Calculations on the neutral Va_Hf defect (site 2 of 2) in Hf₄Nb₂C₃N₃ (space group P2/m) (24-atom cell) with DFT-PBEsol yield a density of states within about 0.4 eV of the Fermi level of 0.255 states/eV per atom.

Calculations on H substituting for O in antiperovskite Ba3SnO (space group Pm-3m) (1 in 8) with DFT-PBEsol (remark: doubtful) yield a net spin moment of the cell of 0.432 μB and a largest spin moment on one atom of 0.006 μB.

Calculations on Be substituting for Bi in GeBi2Te4 (space group R-3m) (1 in 8) with rVV10 yield a lattice constant a of 4.376 Å, a lattice constant c of 42.14 Å, a mean distance from the doped site to its 6 nearest neighbours of 3.288 Å and a change in volume per atom of -1.992 %.

Calculations on the neutral Lu_K defect in KLuO₂ (space group R3̄m) (28-atom cell) with DD-r2SCANH yield a calculated widest gap near the Fermi level of 4.111 eV, a calculated gap between filled and empty levels of 0.000 eV, a net spin moment of the cell of 2 μB and a largest spin moment on one atom of 0.555 μB.

With PET-OMAD-S (machine-learned potential), we obtain for the neutral Va_Mo defect in TiTaWMo (space group F4̄3m) (32-atom cell, from the pure elements) a formation energy of 2.60 eV.

With mBJ, we obtain for the K_Ca defect in CaF₂ (space group Fm3̄m) (25% K) a net spin moment of the cell of 1 μB and a largest spin moment on one atom of 0.140 μB.

With BLYP, we obtain for Na₂LiAu₃ (space group P6₃/mmc) a density of states within about 0.4 eV of the Fermi level of 0.253 states/eV per atom.

Calculations on the S_O defect (next to 2 Ta) in cubic pyrochlore Ca₂Ta₂O₇ (1 in 28) with HSE12 yield a calculated widest gap near the Fermi level of 3.673 eV and a calculated gap between filled and empty levels of 3.673 eV.

With BLYP, we obtain for TiCo₆Al₅(010) surface (space group Cmmm) (18.1 Å film) a density of states within about 0.2 eV of the Fermi level of 0.584 states/eV per atom.

With vdW-DF-cx, we obtain for the neutral Va_Ru defect (next to 4 Al, 3 Ta and 1 Ti) in Ti₂TaRu₆Al₃ (space group P3̄m1) (36-atom cell) a density of states within about 0.4 eV of the Fermi level of 0.650 states/eV per atom.

With PBEsol+DMFT, we obtain for MgNi₂P₂ (space group I4/mmm) a largest lasting moment of a d shell in the paramagnet of 0.037 μB, a largest instantaneous moment of a d shell of 0.954 μB and a mass enhancement of the quasiparticles of 1.173.

Calculations on RbCrSe₂(112̄0) surface (space group R3m) (5.7 Å film) with SCAN+rVV10 (remark: doubtful: it includes the strain energy of another functional's geometry) yield a surface energy of 0.71 J/m2.

With AM05, we obtain for a neutral W-on-Cr antisite in WCr4Al (space group F-43m) (24-atom cell, from the pure elements) (remark: doubtful: it includes the strain energy of another functional's geometry) a formation energy of 0.66 eV.

Calculations on Sc₂Cu₄AlGa₅ (space group Cmmm) with hybrid DFT (HSE06) yield a density of states within about 0.4 eV of the Fermi level of 0.244 states/eV per atom and a highest zone-centre vibration of the computed cell of 419.3 cm⁻¹.

With r2SCAN0, we obtain for Sc₄Si₃GeO₁₄ (space group R3̄m) a calculated band gap of 6.57 eV.

With DFT-PBEsol, we obtain for the Zn_Fe defect (site 2 of 3) in Fe₃Co (space group C2/m) (1 in 24) a lattice constant a of 5.621 Å, a lattice constant b of 11.20 Å, a lattice constant c of 2.799 Å, a mean distance from the doped site to its 8 nearest neighbours of 2.469 Å and a change in volume per atom of 0.150 %.

With r2SCAN+D3(BJ), we obtain for the Pt_Si defect in orthorhombic SiSe₂ (1 in 12) a lattice constant a of 5.898 Å, a lattice constant b of 9.613 Å, a lattice constant c of 5.971 Å, a mean distance from the doped site to its 4 nearest neighbours of 2.383 Å and a change in volume per atom of 0.633 %.

With hybrid DFT (HSE06), we obtain for ordered Ba₀.₂₅Sr₀.₇₅S(110) surface (space group P4/mmm) (15.2 Å film) an electron affinity of 1.68 eV.

Calculations on the (110) surface of Sr5MgIn4 (space group P4/mmm) (8.6 Å film) with PET-OMat-S (machine-learned potential) yield a surface energy of 0.45 J/m2.

Calculations on the Ni_Zn defect (14-fold site) in Pd₄Zn₂GaSn (space group P4/mmm) (1 in 8) with DFT (r2SCAN) yield a lattice constant a of 4.246 Å, a lattice constant c of 6.639 Å, a mean distance from the doped site to its 14 nearest neighbours of 2.907 Å and a change in volume per atom of -0.605 %.

Calculations on ordered Cd₀.₈Hg₀.₂O(100) surface (space group C2/m) (4.8 Å film) with hybrid DFT (HSE06) yield a calculated smallest direct gap of 1.346 eV.

Calculations on Sb4TeSe3Br4 (space group P3m1) with MACE-MPA-0+D3(BJ) (machine-learned potential) yield a bulk modulus of 21 GPa.

With DFT (r2SCAN), we obtain for CrRh₂ (space group I4₁/amd) (remark: doubtful: it includes the strain energy of another functional's geometry) a formation energy of -0.08 eV/atom.

With DFT (LDA), we obtain for the Zr_Sc defect (site 2 of 2) in Y₃Sc₂In₃N₈ (space group Cm) (1 in 4) (remark: doubtful: it includes the strain energy of another functional's geometry) a substitution energy of 0.01 eV.